Q: What does r²SCAN on HSE06 geometries give for the Be_{Al}–V_{N} complex in AlN (charge +1, spin 1/2, about Cs symmetry, nucleus: N with 4 Al at 1.83 to 1.93 Å, 3.13 Å from the atom with the most spin, mean of 2 alike)?
A: The ¹⁴N nuclear quadrupole coupling constant is 0.43 MHz and the atomic spin population (Voronoi partitioning) is 0.029 electrons.

Task: estimate the rev-vdW-DF2 result for an ordered monolayer of the thiol C12H26S (R-SH → RS* + ½ H2, R = dodecyl) on bare β-Mo2N(001) (packing density 3.69 molecules/nm², 2 per supercell) (remark: not checked against measurements; r2SCAN+rVV10's magnetism here may be an artefact; the uncoated surface has a lower, rebuilt form).
Answer: energy change per molecule on reaction of the gas with the uncoated surface (negative if energy is released) -3.03 eV and reaction energy per unit area relative to the uncoated surface and gas-phase molecules (negative = favorable) -11.2 eV/nm²

Task: estimate the rev-vdW-DF2 result for CHOH adsorbed on Ru(0001) precovered with 1.3 (Cp) per nm² (1.59 nm² cell) (remark: an adsorbed state may be short-lived).
Answer: closest C(ads)–Ru(surf) contact 2.07 Å, closest O(ads)–Ru(surf) contact 2.23 Å, d(C–H) in the adsorbate 1.10 Å, d(C–O) in the adsorbate 1.49 Å and d(O–H) in the adsorbate 0.98 Å

Q: What does HSE06 hybrid DFT give for the F_{O}–La_{Hf} complex in polar orthorhombic HfO2 (Pca2_1) (charge -1, spin 1/2, on the O site with 3 Hf at a mean 2.10 Å, about C1 symmetry, nucleus: O with 3 Hf at 2.08 to 2.17 Å and 1 La at 2.77 Å, 2.17 Å from the atom with the most spin) (remark: this charge is never the stable one; the electron may be partly the host's own)?
A: The Np↑ − Np↓ in the atom's PAW sphere is 0.022 electrons.

Task: estimate the DFT (PBEsol) result for randomly placed Ni atoms on Rh sites in RhAl (Pm-3m) (11.8 per 100 lattice sites, or 24% of the Rh sites).
Answer: RMS atomic displacement from lattice sites 0.04 Å and peak principal strain w.r.t. the perfect crystal of equal volume, any cell, error up to 2 percentage points 0.3 %

Q: What does r²SCAN+rVV10 give for the ligand transfer F* + AlCl2(CH3) → Cl* + AlFCl(CH3), which hands Cl to a top Si atom (originally bonded to 3 N and 1 F) on β-Si3N4(0001) surface terminated with 6.0 F and 6.0 NH per nm² (periodic surface cell, 1.50 nm² in area)?
A: The change in zero-point energy from the adsorbed state to the transition state is -0.02 eV, the zero-point energy correction to the transition-state energy, relative to the separated reactants is 0.02 eV, the ZPE correction to the adsorption energy before reaction is 0.04 eV and the reaction ZPE change, ΔZPE_rxn (separated products minus separated reactants) is -0.01 eV.

Q: What does r²SCAN+rVV10 with HSE06 band edges give for a Cu_{Mg} center in ordered Mg0.75Cd0.25Te (P-43m) (atomically ordered alloy) (remark: such peaks were too low in GaN; this method missed its lab check on levels)?
A: The photoluminescence peak energy for radiative recombination of a conduction-band electron with the defect in charge state 0 is 1.62 eV.

Task: estimate the r2SCAN meta-GGA result for a H_{i} center in cubic BAs (charge 0, C3v symmetry, local vibrational mode: the 2nd highest of 4, 2-fold degenerate) (remark: may lie within the host's longitudinal optical band).
Answer: mode frequency (harmonic) 749 cm⁻¹ and harmonic wavenumber for a supercell of 64 lattice sites with single-k-point sampling 738 cm⁻¹

Q: What does PBEsol ΔSCF on r²SCAN geometries give for the B_{N}–C_{N} complex in h-BN (P6_3/mmc) (at the measured lattice, charge -1, atom: C with 3 B at 1.49 to 1.51 Å, part of the defect) (remark: such values missed their lab check)?
A: The C 1s XPS chemical shift vs. C on the N site (q = -1) is 0.82 eV.

Task: estimate the HSE06 hybrid DFT result for interstitial H near the interface of SiO2 on relaxed Si0.75Ge0.25(001) (0.2 Å into the Si0.75Ge0.25 from interface 1, bonded to 2 Si at charge +1, bonded to 1 Si at charge -1, Fermi level at the VBM of Si0.75Ge0.25, against H2 molecules) (remark: one site in one model; its depth differs with its charge; not checked against measurements).
Answer: formation energy, charge state -1 1.91 eV

Task: estimate the r²SCAN+rVV10 result for Hf0.5Zr0.5O2, tetragonal, S.G. P42/nmc, cation sites 3.12% Ga and 3.12% P (stress-free, Hf15Zr15GaPO64 SQS supercell, one configuration) (remark: the tetragonal cell is distorted, and is tetragonal only on average).
Answer: effective coordination number of Ga 4.7, d_mean(Ga), bond length 1.954 Å, effective coordination number of Hf 6.4, d_mean(Hf), bond length 2.125 Å, effective coordination number of Zr 6.6 and d_mean(Zr), bond length 2.142 Å

Q: What does DFT (PBEsol) give for diffusion of Ge along the Σ11 (113)[1-10] symmetric tilt GB in fcc Ir (remark: the same calculation in r2SCAN missed its lab check)?
A: The energy of substitutional Ge relative to the lowest-energy Ge configuration there is 0.00 eV and the energy difference between the substitutional Ge–vacancy pair on Ir sites and the most stable state of Ge there is 1.25 eV.